First-principles data

Formula, Space group, Theory, Volume [A^3/atom]
NaRhF6, R-3, BLYP, 15